Calculated properties

Task: estimate the PBE+D3(BJ) result for C(N) (site 1 of 2) in phenacite-type germanium(IV) nitride (1 of 16 replaced).
Answer: net spin moment of the cell 1 μB and largest spin moment on one atom 0.246 μB

Q: What does HSE03 give for P substituting for S in WMoS2Te2 (space group P-6m2) (1 in 8) (remark: doubtful)?
A: The net spin moment of the cell is 0.500 μB and the largest spin moment on one atom is 0.051 μB.

Task: estimate the DFT (LDA) result for neutral Va(W) (next to 3 S and 3 Se) in tungsten sulfoselenide (WSeS) (space group P-6m2) (periodic cell with 36 atoms) (remark: doubtful).
Answer: net spin moment of the cell 0.216 μB and largest spin moment on one atom 0.049 μB

Task: estimate the vdW-DF-C09 result for Al(Si) (site 4 of 4) in C2SiTi (space group P3m1) (1 of 12 replaced) (remark: doubtful).
Answer: net spin moment of the cell 0.003 μB and largest spin moment on one atom 0.000 μB

Task: estimate the DFT-PBE result for a neutral Na vacancy in NaBiS2 (space group R-3m) (28-atom cell) (remark: doubtful).
Answer: net spin moment of the cell 0.430 μB and largest spin moment on one atom 0.020 μB

Q: What does PBE+rVV10L give for In(Sn) in Ge2Si5Sn (space group R3m) (1 of 4 replaced) (remark: doubtful)?
A: The net spin moment of the cell is 0.009 μB and the largest spin moment on one atom is 0.001 μB.

Q: What does HSEsol give for neutral Sc(i) in cubic scandia (space group Ia-3) (periodic cell with 40 atoms) (remark: doubtful)?
A: The net spin moment of the cell is 1 μB.

Q: What does DFT-PBE give for N(O) in HZO (HfZrO4) (space group I41/a) (with 6.25% nitrogen)?
A: The net spin moment of the cell is 1 μB and the largest spin moment on one atom is 0.511 μB.

Q: What does r2SCAN+D3(BJ)-ATM give for N(O) (next to 1 Al, 1 Ga and 2 Sc) in AlGaO6Sc2 (space group Cm) (1 of 24 replaced)?
A: The net spin moment of the cell is 1 μB and the largest spin moment on one atom is 0.547 μB.

Q: What does DFT-HSE06 give for V substituting for Zr in ZrTi3N4 (space group Cmmm) (1 in 4)?
A: The net spin moment of the cell is 0.718 μB and the largest spin moment on one atom is 1.715 μB.

Q: What does DFT-PBEsol give for neutral H(i) in F4FeNi (space group Cmmm) (periodic cell with 24 atoms) (remark: doubtful: the moment doesn't fit the electron count, so bands are partly filled on this k-mesh)?
A: The net spin moment of the cell is 9.705 μB and the largest spin moment on one atom is 3.546 μB.

Task: estimate the PBE0 result for neutral F(i) in monoclinic sodium hydroxide (periodic cell with 24 atoms) (remark: doubtful).
Answer: net spin moment of the cell 0.000 μB and largest spin moment on one atom 0.175 μB